According to PBEsol, a cesium-for-potassium substitution in KCa₂O₆I [R3, No. 146] (1 out of 4) has a calculated widest gap near the Fermi level of 2.475 eV and a calculated gap between filled and empty levels of 2.475 eV. According to PET-OMat-S (machine-learned potential), the neutral hydrogen interstitial in intermetallic Fe₃Pt₂Ni₃ [P4mm, No. 99] (32-site supercell, all Δμ = 0 relative to the elemental phases) has a formation energy of 0.05 eV. According to r²SCAN, a neutral zirconium vacancy in intermetallic ZrCo₄Au [F4̄3m, No. 216] (24 atoms per supercell) has a mean outward shift of the defect site's first shell of neighbours of -0.036 Å and a largest shift of a host atom of 0.051 Å. According to PBEsol, Li₂HgSiSe₄ (100) [I4̄2m, No. 121] (11.4 Å thin film) has a surface energy of 0.42 J/m2.